First-principles data

In experiments on ZnS (phase not stated), the ionisation energy is 7.5 eV.
Q: What does PBE give for wurtzite ZnS (10-10) (P63mc) (t_film = 10.0 Å)?
A: The IP is 6.01 eV.

Q: What does PBEsol give for the (11-20) surface of Ge2SiC (P3m1) (7.1 Å film)?
A: The IP is 4.44 eV.

Task: estimate the PBE+D3 result for PbCl2-type BaCl2 (0 0 1) (t_film = 18.7 Å).
Answer: IP 6.61 eV

Q: What does LDA give for a nanosheet of ZrSe3 (P21/m) (layer number N = 1)?
A: The IP is 5.54 eV.

Q: What does HSE06@PBE give for ordered Mg0.5Zn0.5O (0 1 0) (Pmc21) (t_film = 16.8 Å)?
A: The IP is 6.64 eV.

Task: estimate the PBEsol+D3(BJ) result for a sheet of AlOF (Pmmn) (3 layers).
Answer: IP 8.00 eV

Q: What does HSE06 give for Al4PAs2Sb (0 1 0) (Cm) (t_film = 4.1 Å)?
A: The IP is 6.03 eV.

Task: estimate the HSE06@PBE result for AlGa2In3P6 (1 0 0) (C2) (t_film = 12.0 Å).
Answer: IP 5.79 eV

Task: estimate the HSE06 result for a nanosheet of BiSb3Te6 (Pm) (layer number N = 1).
Answer: IP 5.27 eV

Q: What does PBE+D2 give for a nanosheet of Sb2SSeTe (R3m) (layer number N = 1) (remark: doubtful)?
A: The IP is 5.85 eV.

Q: What does HSE06 give for NaBH4 (0 0 1) (P42/nmc) (t_film = 8.7 Å)?
A: The IP is 7.68 eV.

Q: What does LDA give for a sheet of SnPtSeS3?
A: The IP is 5.88 eV.

Q: What does PBE+D3(BJ) give for a nanosheet of PtS2 (P-3m1) (layer number N = 1)?
A: The IP is 6.34 eV.

Task: estimate the SCAN result for the (001) surface of rock-salt PbSe (Fm-3m) (6.2 Å film).
Answer: IP 4.60 eV

Q: What does HSE06 give for the (010) surface of SnPbSTe (Cm) (8.8 Å film)?
A: The IP is 4.89 eV.

Task: estimate the r²SCAN result for a (11-20) thin film of ordered Cs0.5K0.5Br (roughly 7 angstroms thick).
Answer: IP 5.68 eV

Task: estimate the PBE+D3(BJ) result for CuPt-ordered In0.5Al0.5P (11-20) (t_film = 6.0 Å).
Answer: IP 5.46 eV

Q: What does r²SCAN give for α-KHF2 (1 0 0) (I4/mcm) (t_film = 10.9 Å)?
A: The IP is 8.68 eV.

Q: What does PBE give for c-BN (1 1 0) (t_film = 12.8 Å)?
A: The IP is 6.66 eV.

Q: What does rev-vdW-DF2 give for a nanosheet of WSSe (Cm) (2-layer-thick film) (remark: doubtful)?
A: The IP is 5.29 eV.

Task: estimate the PBE+D3(BJ) result for a nanosheet of CuAuO4F2 (C2) (2-layer-thick film).
Answer: IP 7.01 eV

Task: estimate the r2SCAN+rVV10 result for a nanosheet of MoSSe (Cm) (5-layer-thick film) (remark: doubtful).
Answer: IP 5.40 eV

Q: What does PBE0@PBE give for the (010) surface of Sr3P4 (Fdd2) (8.6 Å film)?
A: The IP is 3.87 eV.

Task: estimate the PBE+D3(BJ) result for P_C in a sheet of C (substitution level 1/32).
Answer: IP 4.36 eV

Task: estimate the PBEsol result for B3NP2 (1 0 0) (Imm2) (t_film = 9.0 Å).
Answer: IP 5.66 eV

Q: What does HSEsol give for a sheet of Bi3SbSeSTe4 (remark: doubtful)?
A: The IP is 5.65 eV.

As measured, Bi2O2Se (I4/mmm) has an ionisation energy of 5.1 eV (n-type, valence band level).
Task: estimate the HSE06+D3(BJ) result for the (101) surface of Bi2O2Se (I4/mmm) (3.7 Å film).
Answer: IP 5.58 eV

Q: What does PBE+D3(BJ) give for a nanosheet of Mo2Ta2O11 (R-3m) (2-layer-thick film)?
A: The IP is 8.65 eV.

Q: What does PBE give for Ga2InScO6 (10-10) (P-3m1) (t_film = 8.6 Å)?
A: The IP is 6.42 eV.

Q: What does MS2 give for a sheet of Cr2Cl3Br3 (R3) (1 layer) (remark: doubtful)?
A: The IP is 6.98 eV.

Q: What does PBEsol give for the (100) surface of Zn3SSe2 (Cmc21) (11.7 Å film)?
A: The IP is 5.88 eV.

Q: What does HSE06@PBE give for the (100) surface of Te8Se (C2) (7.4 Å film)?
A: The IP is 5.07 eV.